DFT-r2SCAN run on La-Pd-Ag compound La3Pd4Ag4 in Immm, #71, constrained to the La3Pd4Zn4 lattice finished: bulk modulus = 122 GPa
HISS run on CsCl-type VRu, at p = 8 GPa finished: theoretical band gap = 0.00 eV [measured: VRu (CsCl type, Pm-3m) at ambient pressure: band gap = 0 eV (a metal, no gap)]
SCAN run on strontium lead tin oxide (Sr3PbSn2O9) in P-3m1, #164 finished: theoretical band gap = 0.69 eV
DFT-PBEsol run on Sn4CSi3 in Amm2, #38 finished: volume = 24.0 Å³ per atom